O19Ta6Te2 (space group P6_3/m)
functional: r²SCAN+rVV10
electron effective mass in the ab plane: 2.4 m₀
c-axis electron effective mass: 1.9 m₀

Eu2SiO3Cl2 (space group I4/m)
functional: r²SCAN
electron effective mass in the ab plane: 0.57 m₀
c-axis electron effective mass: 0.47 m₀

Bi2Pd4Sb2Zr3 (space group I-42m)
functional: r²SCAN
electron effective mass in the ab plane: 0.87 m₀
c-axis electron effective mass: 0.52 m₀

MnNa2Ni2O6 (space group C2/m)
functional: r²SCAN+U
me* along b: 2.2 m₀
me* (4° from c*): 6.1 m₀
electron effective mass along a direction 4° from [100]: 23 m₀

C4H2F2N2O3 (space group P212121)
functional: r²SCAN+rVV10
electron effective mass me* along the a direction: 5.8 m₀
me* along b: 16 m₀
c-axis electron effective mass: 33 m₀

Ag2CeTe4Tl2 (space group C2/m)
functional: r²SCAN+rVV10
me* along b: 12 m₀

CrF5 (space group Pnma)
functional: r²SCAN+U+rVV10
me* along b: 40 m₀

Al2O6W (space group P-31m)
functional: r²SCAN
electron effective mass in the ab plane: 2.0 m₀
c-axis electron effective mass: 3.3 m₀